First-principles data

InS2Te [R-3m], (11-20)-oriented surface, 13.2 Å thick by TM => vacuum work function 4.69 eV
Hf2Se6Ti [P-31m], atomically thin sheet, 1 layer thick by rVV10 => calculated lowest direct band-gap energy E_dir 0.603 eV
Ge4Sn3 [Cm], neutral Ge antisite on the Sn site (site 1 of 6), 42-site supercell by r2SCAN => avg. 1NN radial relaxation around the defect (+ outward, − inward) -0.134 Å, largest host-atom relaxation distance 0.176 Å
O4VZn2 [Imma], In atom occupying a Zn lattice site (6-fold site), 1/8 substitution by PBEsol+DMFT => max. long-lived d moment (PM state) 1.132 Bohr magnetons, largest instantaneous d-shell magnetic moment 1.685 Bohr magnetons
SiZr2 [P31m] by BLYP => mean density of states in a window of roughly ±0.4 eV centred on EF 0.868 states/eV per atom
Br2SeSr2 [R-3m] by HSE12 => calculated energy band gap 4.74 eV
BiLiSn3Te5, slab cut parallel to the (11-20) plane, ca. 9 Å thick, in the ordered crystal's own setting by PBEsol => a-axis lattice constant 7.626 Å, lattice parameter b 18.21 Å, mean NN distance 2.889 Å, vertical distance between the top and bottom atoms 6.915 Å
Ag2PbGeS4 [Ama2], neutral Ge-on-Pb antisite, 32-atom cell by PBEsol => calculated largest spacing between adjacent energy levels near the Fermi level 1.134 eV, calculated occupied-unoccupied gap 1.134 eV [experiment: undoped Ag2PbGeS4 (orthorhombic, Ama2): band gap = 1.68 eV]
Ba2ZrRuO6 [Fm-3m], neutral Ba vacancy, 30-atom cell by PBEsol+DMFT => max. long-lived d moment (PM state) 2.427 Bohr magnetons, largest instantaneous d-shell magnetic moment 2.731 Bohr magnetons
Ba4Bi5PbSn [Pm] by PBEsol => K0 35 GPa
MgRhZr2 [P4mm] by PBEsol => formation enthalpy -0.39 eV/atom
Al6CoRh2Ru3 [Cmmm], neutral missing Ru atom (site 2 of 2), 36-site supercell by HISS => mean density of states in a window of roughly ±0.4 eV centred on EF 0.220 states/eV per atom
CdCsLiO2 [P-1], (010)-oriented surface, 22.5 Å thick by PBEsol => surface energy 0.55 J/m^2
Ca2I6Mn, neutral Mn antisite on the Ca site in a sheet, 36-site supercell by HLE16 => total spin moment ms of the cell 25 Bohr magnetons, largest local spin magnetic moment μ_spin 4.621 Bohr magnetons
Cu2O3 [Fdd2], (110)-oriented surface, 14.9 Å thick by r2SCAN+rVV10 => conduction band minimum below the vacuum level 7.19 eV
CoPtSe4, neutral Se antisite on the Co site in a sheet, 36-site supercell by r2SCAN => vertical distance between the top and bottom atoms 2.936 Å, avg. 1NN radial relaxation around the defect (+ outward, − inward) 0.166 Å, largest host-atom relaxation distance 0.186 Å
V2TaMoS8 [P-6m2] by rVV10 => a-axis lattice constant 3.257 Å, cell length c 24.40 Å
HfGa7 [Fm-3m], Pb substituting for Ga (next to 12 Ga), 1 in 28 by SG4 => mean density of states in a window of roughly ±0.4 eV centred on EF 0.469 states/eV per atom
CsHgKTe [P4222] by PBEsol => average electron effective mass 0.49 m_e
TiRhCoSn [F-43m] by r2SCAN (remark: not the ground state) => formation enthalpy -0.59 eV/atom
BaCa2P2 [P-3m1], (10-11)-oriented surface, 3.6 Å thick by HSE06 => mean NN distance 2.964 Å, film thickness measured between the outermost atomic centers 2.140 Å, separation of the closest pair of atoms 2.843 Å
F8PdPt [Imm2] by HSE06 => D_calc 5.712 g/cm³, mean NN distance 1.889 Å, a-axis lattice constant 6.648 Å, lattice parameter b 6.627 Å, cell length c 5.984 Å, mean Pd–neighbor distance (6 nearest neighbors) 1.936 Å
Hf2PdSbTi4 [Pm] by r2SCAN => mean Ti–neighbor distance (14 nearest neighbors) 3.049 Å, mean Hf–neighbor distance (14 nearest neighbors) 3.059 Å
Cd2PbSTe2 [P3m1], (11-20)-oriented surface, 4.7 Å thick by PBEsol => surface energy 0.21 J/m^2